{"formula": "Si vacancy near the interface of HfO2/SiO2 on (110)-oriented Si", "case": "0.6 Å into the Si from interface 4, the lower (110) face of Si against SiO2, at a site bonded to 1 O + 3 Si", "xc": "TASK", "remark": "one site in one model; a metastable level in HSE06; includes a wider rearrangement of the stack; not converged with the cell's size; the same calculation in HSE06 missed its lab check", "E(+2/+1) − E_V, with E_V of Si [eV]": 0.04}
{"formula": "Re(0001) with 8.6 F/nm² on the terrace", "case": "etch step *ReF4 + *F → ReF5(g) (the Re is an adatom, and takes F from the terrace), surface unit cell of 1.05 nm²", "xc": "transition-state theory on r2SCAN+rVV10", "remark": "not checked against measurements; the products lie above the transition state; the reference surface relaxed to a lower form; the surface rearranged as it relaxed", "log10 of the rate constant for crossing the barrier (in s⁻¹) at 25 °C": 1.6, "log10 of the rate constant for crossing the barrier (in s⁻¹) at 250 °C": 6.1, "log10 of the rate constant for crossing the barrier (in s⁻¹) at 600 °C": 8.5}
{"formula": "m-HfO2", "case": "defect pair of a Ba substitutional on Hf and a W substitutional on Hf (Ba_Hf–W_Hf), charge -2, spin 1, about C1 symmetry, nucleus: W with 7 O at 1.94 to 2.27 Å, part of the defect and with the most spin", "xc": "PBEsol on HSE06 geometries", "remark": "transition-metal guests' couplings missed their lab check; the orbital term is left out, and may be large; the isotropic part lacks core polarization", "anisotropic ¹⁸³W hyperfine coupling constant b (A∥ = a + 2b) [MHz]": -8.61}
{"formula": "a-In-Ga-O (cation ratio In:Ga = 1:5)", "case": "Ga atom (with a share of the trapped electrons; neighbours O at 1.91, 1.94 and 1.95 Å; nearest metal Ga at 2.43 Å; 1.55 Å from the defect) at an O vacancy with one H 2.9 Å away (charge -1; as H on metal; the missing O was bonded to 4 Ga; the metals nearest to the vacant site are Ga at 1.4 Å, Ga at 1.5 Å, Ga at 2.4 Å, Ga at 3.5 Å and Ga at 3.8 Å)", "xc": "DFT (r2SCAN)", "remark": "not checked against measurements; a learned potential made the glass; metals trap two of the electrons, and in HSE06 such forms are almost never as stable as charge +1; without the cell's charged background, about 0.2 eV higher per unit of positive charge; with the core hole its sign may differ", "initial-state Ga 1s binding energy relative to the average for gallium in the defect-free film [eV]": 0.08, "Ga 1s binding energy shift in the initial-state approximation, relative to the same atom without the defect [eV]": -0.21}